Simulation summary

r²SCAN with a full core hole run on amorphous form of InGaZnO₄, O atom (neighbours Ga at 1.86 Å (which has 4 O), Ga at 1.87 Å (4 O), Ga at 2.05 Å (5 O), Zn at 2.17 Å (4 O)), defect-free, melt-quenched sample 7, broadened by 1 eV, energy scale aligned to the experimental peak of ZnO (remark: not checked against measurements; a learned potential made the glass) finished: maximum cross section σ_max of the sole O K-edge absorption peak = 1.23 Mb
LAK with a full core hole on r²SCAN geometries run on amorphous form of In₂O₃, O atom (neighbours In at 2.10 Å (which has 6 O), In at 2.19 Å (6 O), In at 2.19 Å (6 O)), defect-free, melt-quenched sample 4, broadened by 1 eV, energy scale aligned to the experimental peak of ZnO (remark: not checked against measurements; a learned potential made the glass) finished: O K-edge σ_abs at peak 1 of 5 = 0.97 Mb, O K-edge absorption cross section at the 2nd of 5 peaks = 0.63 Mb, σ_peak (O K-edge XAS, peak 3 of 5) = 0.81 Mb, absolute height of the 4th of 5 oxygen K-edge XAS peaks = 0.37 Mb, absolute height of the 5th of 5 oxygen K-edge XAS peaks = 0.43 Mb
LAK with a full core hole on r²SCAN geometries run on a-InGaZnO (In:Ga:Zn = 4:1:1), O atom (neighbours Ga at 1.79 Å (which has 4 O), Zn at 1.90 Å (4 O), In at 2.06 Å (6 O)), defect-free, melt-quenched sample 1, broadened by 1 eV, energy scale aligned to the experimental peak of ZnO (remark: not checked against measurements; a learned potential made the glass) finished: O K-edge σ_abs at peak 1 of 3 = 1.04 Mb, O K-edge absorption cross section at the 2nd of 3 peaks = 0.84 Mb, σ_peak (O K-edge XAS, peak 3 of 3) = 0.36 Mb
LAK with a full core hole on r²SCAN geometries run on amorphous form of Ga₂O₃, O atom (of a hydroxyl; neighbours Ga at 1.84 Å (which has 4 O), Ga at 1.87 Å (5 O); H at 1.006 Å; 1.01 Å from the defect) at interstitial H (charge +1; as a hydroxyl; nearest metals Ga at 2.3 Å, Ga at 2.4 Å, Ga at 2.4 Å, Ga at 2.8 Å and Ga at 3.0 Å), 1 eV broadening, energies calibrated against the measured ZnO peak (remark: not checked against measurements; a learned potential made the glass) finished: O K-edge σ_abs at peak 1 of 2 = 1.13 Mb, O K-edge absorption cross section at the 2nd of 2 peaks = 1.25 Mb
LAK with a full core hole on r²SCAN geometries run on amorphous oxide of In and Zn in the atomic ratio 1:3, O atom (neighbours Zn at 1.99 Å (which has 5 O), Zn at 2.04 Å (4 O), Zn at 2.08 Å (4 O), In at 2.19 Å (6 O)), defect-free, melt-quenched sample 4, broadened by 1 eV, energy scale aligned to the experimental peak of ZnO (remark: not checked against measurements; a learned potential made the glass) finished: O K-edge σ_abs at peak 1 of 3 = 0.94 Mb, O K-edge absorption cross section at the 2nd of 3 peaks = 0.84 Mb, σ_peak (O K-edge XAS, peak 3 of 3) = 0.47 Mb
LAK with a full core hole on r²SCAN geometries run on a-InGaZnO (In:Ga:Zn = 10:1:1), mean spectrum of 32 random O atoms, no defects, spectrum broadened by 1 eV and calibrated in energy to the experimental ZnO peak (remark: not checked against measurements; a learned potential made the glass) finished: O K-edge σ_abs at peak 1 of 2 = 0.87 Mb, O K-edge absorption cross section at the 2nd of 2 peaks = 0.67 Mb
r²SCAN with a full core hole run on a-InGaZnO (In:Ga:Zn = 1:3:6), O atom (neighbours Ga at 1.87 Å (which has 4 O), Zn at 1.90 Å (4 O), Zn at 1.95 Å (4 O), Zn at 2.21 Å (4 O)), defect-free, melt-quenched sample 3, broadened by 1 eV, energy scale aligned to the experimental peak of ZnO (remark: not checked against measurements; a learned potential made the glass) finished: O K-edge σ_abs at peak 1 of 3 = 1.24 Mb, O K-edge absorption cross section at the 2nd of 3 peaks = 1.21 Mb, σ_peak (O K-edge XAS, peak 3 of 3) = 0.34 Mb
r²SCAN with a full core hole run on amorphous oxide of In and Ga in the atomic ratio 3:1, O atom (neighbours Ga at 1.86 Å (which has 4 O), Ga at 1.92 Å (5 O), In at 2.14 Å (6 O)), defect-free, melt-quenched sample 2, broadened by 1 eV, energy scale aligned to the experimental peak of ZnO (remark: not checked against measurements; a learned potential made the glass) finished: O K-edge σ_abs at peak 1 of 4 = 1.01 Mb, O K-edge absorption cross section at the 2nd of 4 peaks = 0.78 Mb, σ_peak (O K-edge XAS, peak 3 of 4) = 0.67 Mb, absolute height of the 4th of 4 oxygen K-edge XAS peaks = 0.63 Mb
LAK with a full core hole on r²SCAN geometries run on amorphous In-Ga-Zn oxide (In:Ga:Zn = 2:1:2), O atom (neighbours Ga at 1.83 Å (which has 4 O), Ga at 1.83 Å (4 O), In at 2.14 Å (6 O)), defect-free, quenched sample 3, 1 eV broadening, energy scale calibrated to ZnO's measured peak (remark: not checked against measurements; a learned potential made the glass) finished: O K-edge σ_abs at peak 1 of 2 = 0.84 Mb, O K-edge absorption cross section at the 2nd of 2 peaks = 1.33 Mb
r²SCAN with half a core hole run on a-InGaZnO (In:Ga:Zn = 5:1:6), O atom (neighbours Zn at 1.93 Å (which has 4 O), Zn at 1.96 Å (4 O), In at 2.09 Å (6 O)), defect-free, melt-quenched sample 3, broadened by 1 eV, energy scale aligned to the experimental peak of ZnO (remark: not checked against measurements; a learned potential made the glass) finished: O K-edge σ_abs at peak 1 of 3 = 1.02 Mb, O K-edge absorption cross section at the 2nd of 3 peaks = 0.90 Mb, σ_peak (O K-edge XAS, peak 3 of 3) = 0.74 Mb
LAK with a full core hole on r²SCAN geometries run on a-InGaZnO (In:Ga:Zn = 1:1:4), O atom (neighbours Zn at 2.01 Å (which has 4 O), In at 2.10 Å (5 O), Zn at 2.10 Å (5 O), In at 2.17 Å (5 O)), defect-free, melt-quenched sample 3, broadened by 1 eV, energy scale aligned to the experimental peak of ZnO (remark: not checked against measurements; a learned potential made the glass) finished: O K-edge σ_abs at peak 1 of 5 = 0.73 Mb, O K-edge absorption cross section at the 2nd of 5 peaks = 0.79 Mb, σ_peak (O K-edge XAS, peak 3 of 5) = 0.69 Mb, absolute height of the 4th of 5 oxygen K-edge XAS peaks = 0.70 Mb, absolute height of the 5th of 5 oxygen K-edge XAS peaks = 0.43 Mb
r²SCAN with a full core hole run on amorphous oxide of In and Zn in the atomic ratio 1:1, O atom (neighbours Zn at 1.92 Å (which has 4 O), In at 2.15 Å (5 O), In at 2.39 Å (6 O), In at 2.41 Å (6 O)), defect-free, melt-quenched sample 4, broadened by 1 eV, energy scale aligned to the experimental peak of ZnO (remark: not checked against measurements; a learned potential made the glass) finished: O K-edge σ_abs at peak 1 of 3 = 1.01 Mb, O K-edge absorption cross section at the 2nd of 3 peaks = 0.73 Mb, σ_peak (O K-edge XAS, peak 3 of 3) = 0.72 Mb
r²SCAN with a full core hole run on a-InGaZnO (In:Ga:Zn = 2:1:1), O atom (of a hydroxyl; neighbours In at 2.17 Å (which has 5 O), In at 2.29 Å (6 O), In at 2.37 Å (6 O); H at 0.986 Å; 0.99 Å from the defect) at interstitial H (charge +1; as a hydroxyl; nearest metals In at 2.5 Å, Ga at 2.7 Å, In at 2.7 Å, In at 2.8 Å and In at 3.1 Å), 1 eV broadening, energies calibrated against the measured ZnO peak (remark: not checked against measurements; a learned potential made the glass) finished: O K-edge σ_abs at peak 1 of 2 = 1.24 Mb, O K-edge absorption cross section at the 2nd of 2 peaks = 0.35 Mb
r²SCAN with half a core hole run on a-InGaZnO (In:Ga:Zn = 1:2:1), O atom (neighbours Ga at 1.83 Å (which has 4 O), Ga at 1.89 Å (4 O), Zn at 1.92 Å (4 O); 2.41 Å from the defect) at an O vacancy (charge 0; the missing O was bonded to 3 Ga; nearest metals Ga at 1.5 Å, Ga at 1.7 Å, Ga at 2.6 Å, Ga at 3.4 Å and Zn at 3.4 Å), 1 eV broadening, energies calibrated against the measured ZnO peak (remark: not checked against measurements; a learned potential made the glass) finished: O K-edge σ_abs at peak 1 of 3 = 1.49 Mb, O K-edge absorption cross section at the 2nd of 3 peaks = 0.83 Mb, σ_peak (O K-edge XAS, peak 3 of 3) = 0.51 Mb
r²SCAN with a full core hole run on amorphous In-Ga-Zn oxide (In:Ga:Zn = 1:3:2), O atom (neighbours Ga at 1.93 Å (which has 4 O), Ga at 1.96 Å (3 O), Ga at 2.01 Å (4 O), In at 2.41 Å (5 O); 2.36 Å from the defect) at an O vacancy (charge 0; the missing O was bonded to 3 Ga; nearest metals Ga at 1.4 Å, Ga at 1.7 Å, Ga at 2.1 Å, Ga at 3.5 Å and Ga at 3.5 Å), 1 eV broadening, energy scale calibrated to ZnO's measured peak (remark: not checked against measurements; a learned potential made the glass) finished: O K-edge σ_abs at peak 1 of 3 = 1.34 Mb, O K-edge absorption cross section at the 2nd of 3 peaks = 0.99 Mb, σ_peak (O K-edge XAS, peak 3 of 3) = 0.83 Mb
r²SCAN with half a core hole run on a-InGaZnO (In:Ga:Zn = 3:1:2), O atom (of a hydroxyl; neighbours In at 2.13 Å (which has 5 O), In at 2.16 Å (6 O); H at 0.973 Å; 0.97 Å from the defect) at interstitial H (charge +1; as a hydroxyl; nearest metals In at 2.6 Å, In at 2.7 Å, Ga at 2.9 Å, In at 3.0 Å and Ga at 3.1 Å), 1 eV broadening, energies calibrated against the measured ZnO peak (remark: not checked against measurements; a learned potential made the glass) finished: O K-edge σ_abs at peak 1 of 2 = 1.24 Mb, O K-edge absorption cross section at the 2nd of 2 peaks = 0.42 Mb
r²SCAN with half a core hole run on amorphous In-Ga-Zn oxide (In:Ga:Zn = 5:1:3), O atom (neighbours Zn at 1.89 Å (which has 3 O), In at 2.18 Å (5 O), In at 2.27 Å (5 O), In at 2.27 Å (5 O); 2.61 Å from the defect) at an O vacancy (charge +2; the missing O was bonded to 2 In and 2 Zn; nearest metals Zn at 2.3 Å, In at 2.6 Å, Zn at 2.8 Å, In at 2.8 Å and Ga at 3.1 Å), 1 eV broadening, energy scale calibrated to ZnO's measured peak (remark: not checked against measurements; a learned potential made the glass; includes a lasting rearrangement of the glass) finished: O K-edge σ_abs at peak 1 of 3 = 1.16 Mb, O K-edge absorption cross section at the 2nd of 3 peaks = 1.08 Mb, σ_peak (O K-edge XAS, peak 3 of 3) = 0.60 Mb
r²SCAN with half a core hole run on a-InGaZnO (In:Ga:Zn = 3:1:1), O atom (neighbours Zn at 2.00 Å (which has 4 O), In at 2.10 Å (5 O), In at 2.16 Å (6 O), In at 2.53 Å (6 O)), defect-free, melt-quenched sample 4, broadened by 1 eV, energy scale aligned to the experimental peak of ZnO (remark: not checked against measurements; a learned potential made the glass) finished: O K-edge σ_abs at peak 1 of 3 = 1.26 Mb, O K-edge absorption cross section at the 2nd of 3 peaks = 0.93 Mb, σ_peak (O K-edge XAS, peak 3 of 3) = 0.59 Mb
r²SCAN with a full core hole run on amorphous In-Ga oxide (In:Ga = 1:1), O atom (neighbours In at 2.08 Å (which has 5 O), In at 2.14 Å (6 O), In at 2.18 Å (6 O)), defect-free, quenched sample 1, 1 eV broadening, energy scale calibrated to ZnO's measured peak (remark: not checked against measurements; a learned potential made the glass) finished: O K-edge σ_abs at peak 1 of 3 = 0.80 Mb, O K-edge absorption cross section at the 2nd of 3 peaks = 0.74 Mb, σ_peak (O K-edge XAS, peak 3 of 3) = 0.87 Mb